| compound | space group | case | method | remark | result |
|---|---|---|---|---|---|
| Sn1 Te4 Y4 | C2/m, #12 | point defect Cd_Y (next to 1 Sn and 5 Te), 8.33% Cd | HSE | - | DOS within ~0.4 eV of EF 0.121 states/eV per atom |
| Al2 C2 Ti3 V1 | P-3m1, #164 | point defect P_C (site 3 of 3), 25% P | GGA-PBEsol | - | DOS within ~0.4 eV of EF 0.508 states/eV per atom |
| NiBiTe | P3m1 | P substituting for Bi, 1 in 9 | GGA-PBEsol | - | DOS within ~0.4 eV of EF 0.474 states/eV per atom |
| La2AuCu4Si3 | C222 | Ga substituting for Si (4-fold site), 1 in 9 | HSE | - | DOS within ~0.4 eV of EF 0.336 states/eV per atom |
| Rh3 Sn5 Y2 | P2_1, #4 | - | MGGAC | - | DOS within ~0.4 eV of EF 0.407 states/eV per atom |
| Mg1 Pt4 Sc1 Si2 | Amm2, #38 | - | GGA-PBEsol | - | DOS within ~0.4 eV of EF 0.299 states/eV per atom |
| Ni1 Pt1 Si8 Ti6 | Pm, #6 | neutral point defect V_Ti (site 3 of 6), 32-atom cell | HISS | - | DOS within ~0.4 eV of EF 0.357 states/eV per atom |
| HfRhNi2 | P4/mmm | - | N12 | - | DOS within ~0.4 eV of EF 0.917 states/eV per atom; spin polarisation near the Fermi level -1.48 %; highest spin moment of any atom 0.020 μB |
| Au4 Rh1 Sc5 | P4/mmm, #123 | neutral point defect Sc_Au (8-fold site), 40-atom cell | r²SCAN | - | DOS within ~0.4 eV of EF 0.720 states/eV per atom |
| Hf1 Ru3 Sc2 | P-3m1, #164 | point defect Pd_Ru (next to 1 Hf and 7 Sc), 1 in 18 | HSE | - | DOS within ~0.4 eV of EF 0.397 states/eV per atom |
| La3 Sc1 Se8 Y3 | R-3m, #166 | neutral point defect Sc_La, 30-atom cell | BEEF-vdW | - | DOS within ~0.4 eV of EF 0.614 states/eV per atom |
| Ga1 Mn2 Zn5 | Pbam, #55 | neutral point defect H_i, 32-atom cell | r²SCAN | - | DOS within ~0.4 eV of EF 0.354 states/eV per atom; spin polarisation near the Fermi level -30.85 %; total spin magnetic moment of the cell 24.73 μB; highest spin moment of any atom 3.527 μB |
| Al3 Pd1 Ta2 | P6_3/mmc, #194 | neutral point defect Al_Pd, 36-atom cell | HSE | - | DOS within ~0.4 eV of EF 0.261 states/eV per atom |
| cobalt dioxide (CoO2) | - | point defect Pd_Co in a sheet, 1 in 12 | r²SCAN+rVV10 | - | DOS within ~0.4 eV of EF 0.442 states/eV per atom; spin polarisation near the Fermi level -87.78 %; total spin magnetic moment of the cell 11 μB; highest spin moment of any atom 0.841 μB |
| Cr15 Sb1 | Cm, #8 | middle pair | GGA-PBEsol | - | DOS within ~0.4 eV of EF 0.977 states/eV per atom |
| Zr3Te2 | I4/mmm | I substituting for Te, 1 in 10 | r²SCAN | - | DOS within ~0.4 eV of EF 0.572 states/eV per atom |
| P3 Sc4 Te1 | P6_3/mmc, #194 | neutral point defect V_P (site 1 of 2), 48-atom cell | MVS | - | DOS within ~0.4 eV of EF 0.311 states/eV per atom |
| PtAuMgAg | P2/m | - | WC | doubtful | DOS within ~0.4 eV of EF 0.355 states/eV per atom |
| S4 Sc5 Se1 | R-3m, #166 | - | HSEsol | - | DOS within ~0.4 eV of EF 0.449 states/eV per atom |
| Ba2HfFeO6 | Fm-3m | - | HSE | - | DOS within ~0.4 eV of EF 0.129 states/eV per atom; spin polarisation near the Fermi level 99.47 %; highest spin moment of any atom 3.780 μB |
| Mn1 O8 Sb2 Sn1 | Cmmm, #65 | neutral point defect V_Sb, 24-atom cell | AM05 | not the ground state | DOS within ~0.4 eV of EF 0.273 states/eV per atom; spin polarisation near the Fermi level 71.88 %; total spin magnetic moment of the cell 4.982 μB; highest spin moment of any atom 2.554 μB |
| Hf2ZrNbN4 | P-6m2 | W substituting for Zr, 1 in 4 | LDA | - | DOS within ~0.4 eV of EF 0.353 states/eV per atom |
| As5 In8 N3 | I-4m2, #119 | neutral point defect V_As (site 1 of 2), 32-atom cell | GGA-PBEsol | - | DOS within ~0.4 eV of EF 0.240 states/eV per atom |
| Ir5 Ru9 | P3m1, #156 | - | rVV10 | - | DOS within ~0.4 eV of EF 0.897 states/eV per atom |